First-principles data

| Compound | Case | Theory | Remark | Result |
|---|---|---|---|---|
| Si(111), with one OH on each top Si atom | ordered monolayer of the silanetriol C18H40O3Si (O-H* + R-Si(OH)3 → O-Si(OH)2R* + H2O, R = octadecyl) | r2SCAN+rVV10 on rev-vdW-DF2 geometries | not checked against measurements; the silanes aren't cross-linked; a small difference, which magnifies errors | differential reaction energy per molecule from 3.13 to 3.91 molecules/nm² (negative = favorable) -1.5 eV |
| uncovered β-Ga₂O₃ (010) surface | ordered monolayer of the carboxylic acid C5H10O2 (R-COOH → RCOO* + H*, R = butyl, H* on a surface anion) | optB88-vdW on rev-vdW-DF2 geometries | not checked against measurements; the uncoated surface has a lower, rebuilt form; a small difference, which magnifies errors | differential reaction energy per molecule from 1.46 to 2.91 molecules/nm² (negative = favorable) -2.6 eV; differential reaction energy per molecule from 2.91 to 4.37 molecules/nm² (negative = favorable) -2.4 eV |
| pristine (10-10) face of GaN | ordered monolayer of the phosphonic acid C11H23O3P (R-PO(OH)2 → RPO3H* + H*, R = undec-10-enyl, H* on a surface anion) | optB88-vdW on rev-vdW-DF2 geometries | not checked against measurements; a small difference, which magnifies errors; at one density or more, protons moved, so the layer isn't quite the equation's product | differential reaction energy per molecule from 2.43 to 3.04 molecules/nm² (negative = favorable) -6.3 eV; differential reaction energy per molecule from 3.04 to 4.06 molecules/nm² (negative = favorable) -3.4 eV |
| clean Rh(111) | ordered monolayer of the thiol C10H5F17S (R-SH → RS* + ½ H2, R = 1H,1H,2H,2H-perfluorodecyl) | BEEF-vdW on rev-vdW-DF2 geometries | not checked against measurements; a small difference, which magnifies errors | differential reaction energy per molecule from 2.30 to 2.68 molecules/nm² (negative = favorable) -3.6 eV; differential reaction energy per molecule from 2.68 to 3.22 molecules/nm² (negative = favorable) -2.4 eV |
| bare AlN(10-10) | ordered monolayer of the phosphonic acid C11H23O3P (R-PO(OH)2 → RPO3H* + H*, R = undec-10-enyl, H* on a surface anion) | r2SCAN+rVV10 on rev-vdW-DF2 geometries | not checked against measurements; a small difference, which magnifies errors; at one density or more, protons moved, so the layer isn't quite the equation's product | differential reaction energy per molecule from 2.59 to 3.24 molecules/nm² (negative = favorable) -8.0 eV |
| bare TiN(100) | ordered monolayer of the carboxylic acid C8H8O2 (R-COOH → RCOO* + ½ H2, R = benzyl) | optB88-vdW on rev-vdW-DF2 geometries | not checked against measurements; a small difference, which magnifies errors | differential reaction energy per molecule from 3.20 to 3.74 molecules/nm² (negative = favorable) -2.6 eV; differential reaction energy per molecule from 3.74 to 4.48 molecules/nm² (negative = favorable) -3.2 eV |
| hydroxylated α-Al2O3(0001), with 15.3 bridging OH per nm² | ordered monolayer of the aminosilane C15H35NOSi (O-H* + R-SiMe2(NMe2) → O-SiMe2R* + HNMe2, R = 11-hydroxyundecyl) | r2SCAN+rVV10 on rev-vdW-DF2 geometries | not checked against measurements; a small difference, which magnifies errors | differential reaction energy per molecule from 2.04 to 2.56 molecules/nm² (negative = favorable) -1.1 eV; differential reaction energy per molecule from 2.56 to 3.41 molecules/nm² (negative = favorable) 2.1 eV |
| hexagonal La₂O₃, clean (0001) surface | ordered monolayer of the amine C10H6F17N (R-NH2 → RNH2*, R = 1H,1H,2H,2H-perfluorodecyl) | rev-vdW-DF2 | not checked against measurements; a small difference, which magnifies errors | differential reaction energy per molecule from 2.49 to 2.99 molecules/nm² (negative = favorable) -1.8 eV; differential reaction energy per molecule from 2.99 to 3.74 molecules/nm² (negative = favorable) -1.0 eV |
| (0001) face of beta-Si₃N₄ covered with 6.0 OH and 6.0 NH per nm² | ordered monolayer of the silanetriol C6H3F5O3Si (O-H* + R-Si(OH)3 → O-Si(OH)2R* + H2O, R = pentafluorophenyl) | r2SCAN+rVV10 on rev-vdW-DF2 geometries | not checked against measurements; the silanes aren't cross-linked; the uncoated surface has a lower, rebuilt form; a small difference, which magnifies errors | differential reaction energy per molecule from 2.00 to 4.00 molecules/nm² (negative = favorable) -0.7 eV |
| pristine (110) face of RuAl | ordered monolayer of the phosphonic acid C8H19O3P (R-PO(OH)2 → RPO3* + H2, R = octyl) | BEEF-vdW on rev-vdW-DF2 geometries | not checked against measurements; r2SCAN+rVV10's magnetism here may be an artefact; a small difference, which magnifies errors; at one density or more, the molecules pull a cation off the surface, and may etch it | differential reaction energy per molecule from 3.19 to 3.99 molecules/nm² (negative = favorable) 1.2 eV |
| pristine anatase TiO₂(101) | ordered monolayer of the carboxylic acid C12H25NO2 (R-COOH → RCOO* + H*, R = 11-aminoundecyl, H* on a surface anion) | rev-vdW-DF2 | not checked against measurements; a small difference, which magnifies errors | differential reaction energy per molecule from 2.58 to 3.45 molecules/nm² (negative = favorable) -2.3 eV; differential reaction energy per molecule from 3.45 to 5.17 molecules/nm² (negative = favorable) -2.1 eV |
| pristine (110) face of RuO₂ | ordered monolayer of the carboxylic acid C9H18O2 (R-COOH → RCOO* + H*, R = octyl, H* on a surface anion) | r2SCAN+rVV10 on rev-vdW-DF2 geometries | not checked against measurements; r2SCAN+rVV10's magnetism here may be an artefact; a small difference, which magnifies errors; at one density or more, without spin, though the layer may be magnetic | differential reaction energy per molecule from 2.55 to 3.40 molecules/nm² (negative = favorable) -2.1 eV |